Computed values

Formula  Symmetry  Theory  Average distance between Zr and its 5 nearest neighbours [angstrom]
Zr3NbTi4Ge4  Amm2  DFT-r2SCAN  2.774